We ran rSCAN on a sheet of LuLaTe6 (under +2.4% of biaxial strain in its plane) (remark: doubtful) and found that its work function Φ is 5.2 eV.
When V substituting for Mo in MoSi2 (Fmmm) (under +0.75% of biaxial strain in the (110) plane, 1 in 9) is calculated with SevenNet-0 (machine-learned potential), the ΔE_sub is 0.4 eV.
When a fluorine-on-sulfur substitution (F(S)) (3-fold site) in rhombohedral PbZnS2 (R3m) (1 in 14) is calculated with r2SCAN+rVV10, the ΔE_sub is -0.9 eV.
When hexagonal Ti3Co3SiGe2 (P-6) is calculated with r2SCAN+rVV10, the net spin moment is 0.2 Bohr magnetons per atom.